Simulation summary

1. NiPdSi2 [Pmn2_1, no. 31], (100) slab, 6.8 Å thick film: DFT (PBE) E_vac − E_F 4.62 eV
2. WC-type CMo, (11-20) slab, 4.4 Å thick film: PET-OMAD-S (machine-learned potential) specific surface energy 3.64 J m⁻²
3. AgPb, (110) thin film, thickness: approx. 13 Å: DFT (PBE) E_vac − E_F 3.91 eV
4. MgNi2O3 [P-3m1, no. 164]: rigid-ion Morse (force field) volume per atom 9.3 Å3/atom
5. Mo4S3Se2Te3 [Pm, no. 6]: PBE+D3(BJ) volume per atom 20.5 Å3/atom
6. GeNi4Si [Pmn2_1, no. 31]: r2SCAN meta-GGA average DOS within approximately ±0.4 eV of the Fermi level 0.407 states/eV per atom
7. CrGaO3 [R3c, no. 161], neutral O vacancy (V_O), 40-site supercell: DFT (PBEsol) total magnetization of the cell 24 μ_B, maximum local spin moment 2.903 μ_B
8. HfS3SeSn [P3m1, no. 156]: optB88-vdW theoretical largest eigenvalue gap in the neighborhood of the Fermi level 0.582 eV, theoretical E_gap (HOMO-LUMO) 0.582 eV
9. F4LiNa3 [Pm-3m, no. 221]: r2SCAN+D4 ⟨ε_∞⟩ 1.849, mean long-wavelength refractive index 1.360, birefringence (n_e − n_o) 0.000
10. Nb3NiZn [I4mm, no. 107]: DFT (PBE) (remark: without LO-TO splitting) highest Γ-point phonon frequency 246 cm⁻¹
11. Sn2PtS3Se3, sheet: HSE06@PBE (remark: doubtful) ionization potential (IP) 6.17 eV
12. AlNi, (110) thin film, approx. thickness 8 Å, Fe instead of the outermost Al: DFT (PBEsol) E_vac − E_F 4.78 eV
13. SbScSe2Te, 2D slab: DFT (PBE) (remark: doubtful) ionization potential (IP) 6.05 eV
14. As3In8P6Ru [Cm, no. 8], two solute atoms far from each other: r2SCAN+rVV10 (remark: doubtful) defect–defect interaction energy (negative if attractive) -0.138 eV
15. SiTi [Cmmm, no. 65], (010) slab, 8.4 Å thick film: DFT (PBE) average nearest-neighbour interatomic distance 2.636 Å, film thickness (nucleus to nucleus) 6.327 Å, smallest interatomic separation 2.634 Å
16. alpha-quartz O2Si, N-on-O substitution (N_O), N doping level: 5.56%: DFT (PBEsol) unit cell dimension a 4.952 Å, unit cell dimension c 5.448 Å, ⟨d⟩ from the doped site to its 2 NNs 1.707 Å, per-atom volume change ΔV/V_0 0.671 %
17. In4SSe3 [P3m1, no. 156], neutral antisite In on the S sublattice (In_S), 32-atom simulation cell, with respect to the elemental phases: PBE+D3(BJ) (remark: doubtful) formation enthalpy 2.83 eV
18. BFe [Pnma, no. 62], (001) slab, 5.9 Å thick film: DFT (PBEsol) average nearest-neighbour interatomic distance 1.889 Å, film thickness (nucleus to nucleus) 4.883 Å, smallest interatomic separation 1.678 Å
19. Au3K2 [Immm, no. 71], (100) slab, 7.3 Å thick film: DFT (PBEsol) specific surface energy 0.49 J m⁻²
20. Ge2IrNi [Pmn2_1, no. 31], (100) slab, 5.4 Å thick film: DFT (PBE) average nearest-neighbour interatomic distance 2.405 Å, film thickness (nucleus to nucleus) 3.579 Å, smallest interatomic separation 2.365 Å
21. BiO3Ru [R3c, no. 161]: DFT (PBE) second-order elastic constant C44 76.69 GPa, Poisson's ratio ν_H in the Hill approximation 0.335
22. Hg4S4SeTe3Zn4 [P3m1, no. 156]: Stillinger-Weber (force field) second-order elastic constant C44 22.55 GPa, frequency of the highest optical mode at Γ in the computed cell 402.6 cm⁻¹, mixing enthalpy with respect to P3m1 ZnHgSSe and P3m1 ZnHgSTe 0.669 meV/atom
23. SiSn [Imm2, no. 44], (100) slab, H-terminated 8.4 Å slab: vdW-DF-cx theoretical VBM–CBM gap 1.09 eV
24. VMoGe4 [P21/m]: DFT (PBEsol) average DOS within approximately ±0.4 eV of the Fermi level 0.446 states/eV per atom
25. ferroelectric NNaO2, (010) slab, 8.1 Å thick film: DFT (PBEsol) ionization potential (IP) 6.20 eV
26. MoS3Se3W2 [Cm, no. 8], 2D slab, 2 ML: PBE0@PBE theoretical VBM–CBM gap 2.39 eV
27. Ni2In3 [P-3m1]: DFT (PBEsol) theoretical VBM–CBM gap 0.00 eV
28. AlGaSr [P-6m2, no. 187], (11-20) slab, 10.9 Å thick film: DFT (PBEsol) average nearest-neighbour interatomic distance 2.829 Å, film thickness (nucleus to nucleus) 8.956 Å, smallest interatomic separation 2.512 Å
29. YS [Immm]: DFT (PBEsol) average DOS within approximately ±0.4 eV of the Fermi level 0.423 states/eV per atom, Drude ħω_p (rms average over x, y and z) 7.015 eV, orientation-averaged ρλ product 9.477 10⁻¹⁶ Ω m²
30. MoSi6W2 [Immm, no. 71], Zn-on-Si substitution (Zn_Si) (next to 1 Mo, 5 Si and 4 W), 1 out of 18: DFT (PBE) unit cell dimension a 3.219 Å, unit cell dimension b 7.932 Å, unit cell dimension c 9.660 Å, ⟨d⟩ from the doped site to its 10 NNs 2.651 Å, per-atom volume change ΔV/V_0 0.573 %
31. double perovskite Cs2AgInBr6 [Fm-3m]: PBE+D3(BJ) ΔE_f -1.38 eV per atom
32. MnS2 [Pa-3, no. 205], (001) slab, 5.5 Å thick film: DFT-LDA (remark: doubtful) average DOS within approximately ±0.2 eV of the Fermi level 0.270 states/eV per atom, spin polarization near the Fermi level -88.94 %